We ran DFT-r2SCAN on FeH₆MgRb₂(112̄0) (P3̄m1) (9.0 Å thick) and found that its calculated energy band gap is 0.87 eV.

When the (11-20) surface of PbSnTe2 (R-3m) (4.5 Å film) is calculated with DFT-PBEsol, the calculated energy band gap is 0.84 eV.

When GaInTe₃ (Cc) is calculated with DFT-HSE06, the calculated energy band gap is 1.42 eV.

When ordered CaMo₀.₅W₀.₅O₄ (P2/c) is calculated with AM05, the calculated energy band gap is 3.47 eV.

When a film, in (100) orientation, of FeIr₂Pt (~8 Å thick, outermost Fe replaced by Mn) is calculated with DFT-PBEsol, the calculated energy band gap is 0.00 eV.

We ran DFT-HSE06 on BeF₃Rb(0 0 1) (P2₁2₁2₁) (6.3 Å thick) and found that its calculated energy band gap is 8.18 eV.

We ran DFT-PBEsol on AgSr₂(1 0 0) (Pnma) (8.8 Å thick) and found that its calculated energy band gap is 0.00 eV.

When the (001) surface of FeF2 (Pbcn) (9.8 Å film) is calculated with DFT-HSE06 (remark: not the ground state), the calculated energy band gap is 3.28 eV.

We ran DFT-PBEsol on Ru₆Ta₅Zr(0 0 1) (P2/m) (13.6 Å thick) and found that its calculated energy band gap is 0.00 eV.

When CuInSe₃Sr(0 1 0) (P2₁/m) (4.0 Å thick) is calculated with DFT-r2SCAN, the calculated energy band gap is 1.87 eV.

When In₄Ti₅(1 1 0) (I4/mmm) (21.4 Å thick) is calculated with DFT (LDA), the calculated energy band gap is 0.00 eV.

When Ni₄Pd(1 1 0) (I4/mmm) (9.0 Å thick) is calculated with DFT-PBEsol, the calculated energy band gap is 0.00 eV.

We ran N12 on AlInSc(112̄0) (P6̄m2) (7.0 Å thick) and found that its calculated energy band gap is 0.00 eV.

When the (11-20) surface of Pb3SnO6 (R-3) (11.9 Å film) is calculated with HSEsol, the calculated energy band gap is 1.92 eV.

We ran DFT-HSE06 on Ag₂CuLiSe₄Zr (P4̄2m) and found that its calculated energy band gap is 2.26 eV.

When B₄Zr₃ (Immm) is calculated with DFT-HSE06, the calculated energy band gap is 0.00 eV.

When AuLaPdSn₂(0 1 0) (P2₁/m) (4.6 Å thick) is calculated with DFT-HSE06, the calculated energy band gap is 0.00 eV.

We ran HSE12s on Co₃GeY₂ (P6₃/mmc) and found that its calculated energy band gap is 0.00 eV.

When CoNi₂Ru(112̄0) (P6̄m2) (3.8 Å thick) is calculated with DFT-HSE06, the calculated energy band gap is 0.00 eV.

We ran DFT-HSE06 on CrS₄Sb₃Se₄ (C2/m) and found that its calculated energy band gap is 0.00 eV.

When Al₃FeRh₂(1 1 0) (P4/mmm) (8.3 Å thick) is calculated with DFT-HSE06, the calculated energy band gap is 0.00 eV.

When MoPt2-type Pt₂W is calculated with DFT-HSE06, the calculated energy band gap is 0.00 eV.

When PSc₅Se₄(1 0 0) (I4/m) (8.5 Å thick) is calculated with HSE03, the calculated energy band gap is 0.00 eV.

We ran DFT-HSE06 on a (10-10) film of IrPt2 (about 12 Å thick ({211} on the underlying cubic axes), with Ag for the outermost Pt) and found that its calculated energy band gap is 0.00 eV.